hexagonal WC [P-6m2]
functional: PBEsol
density of electronic states g(E) within roughly 0.4 eV on either side of the Fermi level: 0.164 states/eV per atom

TaNbMn4 [F-43m]
functional: r2SCAN
density of electronic states g(E) within roughly 0.4 eV on either side of the Fermi level: 0.870 states/eV per atom
spin polarisation of the electronic states near the Fermi level: 34.63 %
maximum site-projected spin moment: 1.643 μB

ordered HfSe1.5Te0.5 [P3m1], neutral selenium antisite on the tellurium site, 24-atom supercell
functional: MS2
density of electronic states g(E) within roughly 0.4 eV on either side of the Fermi level: 0.139 states/eV per atom

Hf4TiN5 [I4/mmm], neutral O interstitial, 50-atom cell
functional: PBEsol
density of electronic states g(E) within roughly 0.4 eV on either side of the Fermi level: 0.303 states/eV per atom

LiBeIrCu [F-43m]
functional: r²SCAN+rVV10
density of electronic states g(E) within roughly 0.4 eV on either side of the Fermi level: 0.248 states/eV per atom

TaW2C3 [P-6m2], neutral vacancy on the carbon sublattice (next to 6 W), 24-atom supercell
functional: PBEsol
density of electronic states g(E) within roughly 0.4 eV on either side of the Fermi level: 0.349 states/eV per atom

fluorite-type CoSi2 [Fm-3m], neutral Si-on-Co antisite, 24-atom cell
functional: PW91
density of electronic states g(E) within roughly 0.4 eV on either side of the Fermi level: 0.266 states/eV per atom

TiWAlC [P-3m1], neutral vacancy on the tungsten sublattice, 32-atom supercell
functional: LDA
density of electronic states g(E) within roughly 0.4 eV on either side of the Fermi level: 0.332 states/eV per atom

Ga2Al2N2AsP [P2]
functional: PBEsol
remark: doubtful
density of electronic states g(E) within roughly 0.4 eV on either side of the Fermi level: 0.096 states/eV per atom

ordered NbAs0.25P0.75 [C2], hafnium incorporated on the niobium sublattice (site 2 of 3), with 6.25% hafnium
functional: PBEsol
density of electronic states g(E) within roughly 0.4 eV on either side of the Fermi level: 0.315 states/eV per atom

SrFe2As2 [I4/mmm]
functional: PBEsol
density of electronic states g(E) within roughly 0.4 eV on either side of the Fermi level: 0.756 states/eV per atom

LaIrGe3 [I4mm]
functional: LDA
density of electronic states g(E) within roughly 0.4 eV on either side of the Fermi level: 0.328 states/eV per atom